DFT results

CuIrCoGe (F-43m) by r²SCAN => Fermi-level density of states g(E_F) in the presence of SOC 0.28 per eV per atom
skutterudite Os4PrSb12 by r²SCAN => Fermi-level density of states g(E_F) in the presence of SOC 0.58 per eV per atom
HfCaSb (P4/nmm) by r2SCAN+rVV10 => Fermi-level density of states g(E_F) in the presence of SOC 0.29 per eV per atom
RbKAg2Po2 (P-3m1) by r2SCAN+rVV10 => Fermi-level density of states g(E_F) in the presence of SOC 0.001 per eV per atom